Simulation summary

[r2SCAN ΔSCF on r2SCAN+rVV10 geometries] bare W(110), N atom (in C4H12N2Ti; bonded to 2 C and Ti) of the adsorbed product of the step Ti(NMe2)3* → Ti(NMe2)2* + NMe2* (earlier: Ti(NMe2)4 dissociates at its bond to NMe2), coverage 0.88 per nm² (remark: not checked against measurements; the product may have lower forms): initial-state part of the N 1s shift (relative to N bonded to 2 C and Ti in gaseous Ti(NMe2)4, after adding the adsorbate-free surface's work function) = 1.59 eV
[rev-vdW-DF2//r2SCAN+rVV10] SF6 on a fluorinated bixbyite Y2O3(111) slab with 3.1 F in bridging sites per nm², coverage 0.52 per nm², intact (remark: not checked against measurements): adsorption energy (negative if bound) = -0.37 eV
[LDA + Kubo-Greenwood on PBEsol geometries] CoSi2 [Fm-3m], Ar randomly substituted for Co, 5.8 per 100 lattice sites, or 17% of the Co sites, atoms at rest, averaged over directions (remark: the lattice partly rebuilt itself on relaxing; a cell changed shape, which a film might not allow): residual resistivity ρ0 = 254 μΩ-cm, ratio of residual resistivity ρ0 to defect content = 44 μΩ cm per % of sites
[PBEsol on HSE06 geometries] beta-Ga2O3 [C2/m], Ca on Ga's site next to In on Ga's site, charge +1, spin 1, on the Ga site with 6 O at a mean 2.00 Å and the Ga site with 6 O at a mean 2.00 Å, about C1 symmetry, nucleus: Ca with 6 O at 2.13 to 2.32 Å, part of the defect, 2.32 Å from the atom with the most spin: quadrupole coupling constant e²qQ/h of ⁴³Ca = 3.57 MHz, N↑ − N↓ in the atom's Voronoi cell = -0.005 electrons